DFT results

AlH3 adsorbed on Al/Cu-terminated θ-CuAl2(101)
functional: detailed balance with unit sticking on rev-vdW-DF2
remark: this method missed its lab check on binding energies
desorption rate constant at 200 °C, log10(k/s⁻¹): 0.2
desorption rate constant at 300 °C, log10(k/s⁻¹): 3.0
desorption rate constant at 400 °C, log10(k/s⁻¹): 4.9

cubic diamond (C), Ni_C center, charge +1, spin 1/2, about C2v symmetry, nucleus: C with 4 C at 1.52 to 1.55 Å, 3.91 Å from the atom with the most spin, mean of 2 alike
functional: r2SCAN on HSE06 geometries
remark: in a test radical the isotropic part was over 25% off the all-electron value
¹³C isotropic hyperfine parameter a_iso: 26.0 MHz
¹³C anisotropic hyperfine parameter b (A∥ = a + 2b): 4.23 MHz

*CH3OH → *CH2OH + *H on CH2CHCH2*-precovered Rh(211), 2.8 CH2CHCH2* nm⁻², periodic surface cell of 1.07 square nanometres
functional: harmonic transition-state theory on RPBE//rev-vdW-DF2
log10 of the site-normalized backward rate constant in s⁻¹ at unit coverages, 300 °C: 7.0

Si2CN4 (Aea2), B_Si center
functional: r2SCAN with HSE06 band edges + a polaron self-interaction correction
remark: this method missed its lab check on levels
E_rel (e⁻ capture at q = 0): 1.45 eV
avg. phonon energy (e⁻ capture at q = 0): 78 meV
configuration-coordinate crossing-point barrier for electron capture by the 0 charge state: 1.00 eV
luminescence band width at room temperature for capture of an electron by the defect with charge 0: 0.83 eV

monoclinic HfO2 (P21/c), Lu on Hf's site next to Nb on Hf's site, charge 0, atom: O with 1 Nb at 1.89 Å, 1 Hf at 2.18 Å and 1 Lu at 2.21 Å, 1.9 Å from the defect
functional: HSE06 ΔSCF on r2SCAN geometries
remark: such values missed their lab check
ΔEB(O 1s) relative to the same site in the perfect lattice: 0.20 eV
O 1s core-level shift with respect to the site-averaged pristine bulk value: -0.06 eV

the gas-phase protolysis SiHCl2OH + H2O → SiCl2(OH)2 + H2
functional: transition-state theory with Eckart tunneling on PW6B95-D3(BJ)//ωB97X-D3(BJ)
remark: the same calculation in ωB97M-V missed its lab check on rates
common logarithm of the high-pressure limiting rate coefficient in cm³ molecule⁻¹ s⁻¹ at 100 °C: -32.0
common logarithm of the high-pressure limiting rate coefficient in cm³ molecule⁻¹ s⁻¹ at 200 °C: -28.3
common logarithm of the high-pressure limiting rate coefficient in cm³ molecule⁻¹ s⁻¹ at 300 °C: -25.8
common logarithm of the high-pressure limiting rate coefficient in cm³ molecule⁻¹ s⁻¹ at 400 °C: -24.0

Ru(0001) with no preadsorbed species, band of the symmetric Ru-F stretch of F bonded to three Ru (one mode per cell) at the reacting site after the step WF6 → WF5* + F*, slab model with a cell area of 1.0 nm²
functional: r2SCAN+rVV10
remark: not checked against measurements; the product may have lower forms
per-cell infrared absorption intensity for light polarized normal to the surface: 6.1 km/mol

amorphous ternary oxide containing indium and gallium in a mole ratio of 2 to 1, O atom (bonded to 3 In and 1 Ga; 3.82 Å from the defect) at interstitial H (charge +1; as a hydroxyl; nearest metals In at 2.5 Å, In at 2.7 Å, In at 2.7 Å, In at 2.8 Å and In at 2.9 Å)
functional: LAK on r2SCAN geometries
remark: such values missed their lab check; a learned potential made the glass
¹⁷O quadrupole coupling C_Q (eQV_zz/h): -3.36 MHz

amorphous ternary oxide containing gallium and zinc in a mole ratio of 2 to 1, O atom (bonded to 3 Ga; 3.08 Å from the defect) at an O vacancy (charge 0; the missing O was bonded to 2 Ga and 1 Zn; nearest metals Ga at 1.4 Å, Zn at 1.7 Å, Ga at 1.8 Å, Zn at 3.3 Å and Ga at 3.5 Å)
functional: r²SCAN
remark: not checked against measurements; a learned potential made the glass; with the core hole its sign may differ
O 1s binding energy shift in the initial-state approximation, relative to the O mean in the pristine film: -0.07 eV
initial-state chemical shift of the O 1s XPS binding energy from the same atom's defect-free value: 0.10 eV

bare (0001)-oriented rhenium surface, ordered monolayer of the amine C12H27N (R-NH2 → RNH2*, R = dodecyl), Γ = 4.36 molecules nm⁻², 2/cell
functional: rev-vdW-DF2
remark: not checked against measurements
grafting energy per molecule from the vapour onto the ungrafted surface (favourable when negative): -1.93 eV
SAM formation energy per area vs the unfunctionalized surface and gas-phase precursor (favorable when negative): -8.4 eV/nm²
Φ_bare: 5.29 eV

wurtzite AlN (P63mc), Zn on Al's site next to a vacancy of N, net spin 0 μB at charge +2 and 1 μB at charge +1
functional: r²SCAN
remark: such values missed their lab check
luminescence band width at 0 K for capture of an electron by the defect with charge +2: 0.53 eV

an antiparallel bilayer of MgBr2 on ZrSe2 in AbC BaC stacking, sites lettered from the bottom, anions in capitals, strained to a common lattice
functional: optB86b-vdW
remark: not checked against measurements
absolute VBM position (referenced to the vacuum above): -5.666 eV
E_CBM − E_vac (top side): -5.194 eV

a-HfSiO4, reaction Hf-O + HBr → Hf-Br + H-O of one molecule with one Hf-O bond, for a single site chosen for its low-energy transition state, bond length 1.99 Å, the Hf under attack bound to 5 O and the departing O to 1 Si and 1 Hf at 109° to that bond
functional: r2SCAN+rVV10
remark: barely checked against measurements; a learned potential made the glass; probably about 0.2 eV too low, to judge by coupled cluster on molecules; the search is unsure in glasses with a metal; the attacked bond doesn't fully break
transition-state energy relative to the gas-phase molecule and pristine glass: -0.22 eV
transition-state energy above the molecule's lowest state beside the bond: 0.30 eV

4H-SiC (P63mc), As on Si's site next to vanadium (V, which isn't a vacancy) on Si's site, on the hexagonal site of Si and the quasi-cubic site of Si, net spin 1 μB at charge +1 and 2 μB at charge 0
functional: r2SCAN + one-dimensional multiphonon theory with HSE06 coupling
remark: other routes probably dominate; such values missed their lab check badly, and real capture can be far faster
direct multiphonon-emission cross section for conduction-band electron capture at room temperature, q = +1: 1.5e-18 cm²
direct multiphonon-emission cross section for valence-band hole capture at room temperature, q = 0: 2.8e-20 cm²

zinc-blende GaP, Tc at the Ga position, charge -1, spin 1/2, about C3v symmetry, nucleus: Tc with 4 P at 2.29 to 2.33 Å, part of the defect and with the most spin
functional: HSE
integrated spin magnetization in the atom's Voronoi volume: 0.557 electrons
s-orbital spin population in the atom's PAW sphere: 0.003 electrons
atomic p spin population ρp (PAW sphere): 0.016 electrons
integrated d spin density inside the atomic PAW sphere: 0.409 electrons
atomic f spin population ρf (PAW sphere): -0.001 electrons

protolysis of Al(CH3CH(CH3)O)(CH3)2 by N2H4 in the gas phase, giving Al(CH3CH(CH3)O)(NH2NH)(CH3) and CH4
functional: PBE0-D3(BJ)//ωB97X-D3(BJ)
remark: the same calculation in ωB97M-V missed its lab check on activation energies
activation enthalpy at 298 K relative to the separated reactants on the singlet surface: 9.1 kJ/mol

gaseous Ni(CO)3, name: tricarbonylnickel
functional: PBE0-D3(BJ)//ωB97X-D3(BJ)
adiabatic EA: 1.21 eV

amorphous In-Ga-Zn-O (In:Ga:Zn = 1:3:2), Ga atom (bonded to 4 O; 3.73 Å from the defect) at an O vacancy (charge 0; the missing O was bonded to 2 Ga and 1 Zn; nearest metals Ga at 1.5 Å, Ga at 1.5 Å, Zn at 2.0 Å, Ga at 2.9 Å and Zn at 3.5 Å)
functional: r²SCAN
remark: not checked against measurements; a learned potential made the glass; with the core hole its sign may differ
Ga 1s binding energy shift in the initial-state approximation, relative to the Ga mean in the pristine film: 0.11 eV
initial-state chemical shift of the Ga 1s XPS binding energy from the same atom's defect-free value: 0.02 eV

GaN(0001), with H on three in four of the top Ga atoms, recoil ejection of H from the surface, kick along the outward normal to the H atom, which has 1 H-Ga bond to the surface and is outermost, 1.05 nm² cell at 0 K, one trajectory after a recoil of 3.63 eV
functional: r2SCAN molecular dynamics
peak restoring force on H: 2.70 eV/Å
H rise at F_max: 0.53 Å
polar emission angle as the H comes clear of the surface: 2 deg
surface-parallel component of the H kinetic energy at escape: 0.00 eV
substrate kinetic energy as the hydrogen atom escapes from the surface: 0.01 eV
greatest atomic displacement in the substrate at the instant the recoiling H escapes: 0.03 Å

amorphous ternary oxide containing indium and gallium in a mole ratio of 1 to 5, Ga atom (neighbours O at 1.83, 1.97, 1.99, 2.00, 2.08 and 2.26 Å; nearest metal Ga at 2.83 Å; 2.69 Å from the defect) at interstitial H (charge +1; as a hydroxyl; nearest metals Ga at 2.4 Å, Ga at 2.6 Å, Ga at 2.7 Å, In at 2.8 Å and In at 2.9 Å)
functional: LAK on r2SCAN geometries
remark: such values missed their lab check; a learned potential made the glass
C_Q (e²qQ/h) of ⁷¹Ga: 27.6 MHz
quadrupolar asymmetry parameter ηQ: 0.74

CH3CH2CH2CH adsorbed on RuAl(110) exposing both Al and Ru atoms
functional: rev-vdW-DF2
remark: some starts fell apart, so it may be short-lived
shortest C-Ru distance (adsorbate C, surface Ru): 2.06 Å
shortest C-Al distance (adsorbate C, surface Al): 2.22 Å
shortest H-Ru distance (adsorbate H, surface Ru): 1.83 Å
longest intra-adsorbate C-C bond length: 1.53 Å
internal C-H bond length of the adsorbate: 1.22 Å

gas-phase formation of WH2Cl4 and HCl from WHCl5 and H2 by protonolysis
functional: ωB97M-V//ωB97X-D3(BJ)
remark: this method missed its lab check on transition metals' reaction enthalpies
molar reaction enthalpy ΔrH at T = 298 K: 13.8 kJ/mol
Gibbs free energy of the products relative to the reactants at 100 °C and 1 bar: 4.6 kJ/mol
Gibbs free energy of the products relative to the reactants at 200 °C and 1 bar: 2.3 kJ/mol
Gibbs free energy of the products relative to the reactants at 300 °C and 1 bar: 0.3 kJ/mol
Gibbs free energy of the products relative to the reactants at 400 °C and 1 bar: -1.5 kJ/mol

amorphous ternary oxide containing indium and gallium in a mole ratio of 1 to 1, O atom (neighbours Ga at 1.90 Å (which has 3 O), In at 2.10 Å (6 O), In at 2.17 Å (6 O); 2.13 Å from the defect) at an O vacancy (charge 0; the missing O was bonded to 1 In and 2 Ga; nearest metals Ga at 1.5 Å, Ga at 1.7 Å, In at 2.3 Å, In at 3.5 Å and In at 3.6 Å), broadened by 1 eV, energy scale aligned to the experimental peak of ZnO
functional: r2SCAN with a full core hole
remark: such values missed their lab check; a learned potential made the glass
O K-edge XANES onset energy at σ = 0.25 Mb: 531.09 eV
intensity-weighted mean energy of the O K-edge absorption (528–548 eV): 538.44 eV
O K-edge XAS peak position (1st of 4 peaks): 533.1 eV
O K-edge NEXAFS peak energy (2nd peak out of 4): 537.5 eV
position of the 3rd of 4 oxygen K-edge X-ray absorption peaks: 539.7 eV
photon energy of the 4th of 4 absorption maxima at the oxygen K edge: 545.5 eV

diamond cubic Si (Fd-3m), (Al_Si + B_Si) complex, N↑ − N↓ equivalent to 1 μB at q = -1 and 0 μB at q = -2
functional: DD-r2SCAN
remark: the pair isn't bound at some charges; from an extrapolated curve; such barriers missed their lab check, and real ones can be far lower
electron capture barrier from Marcus theory (initial charge state -1): 0.59 eV
classical hole-capture energy barrier from the crossing of the configuration-coordinate curves, initial charge -2: 0.49 eV
Marcus barrier for hole capture in charge state -2: 0.23 eV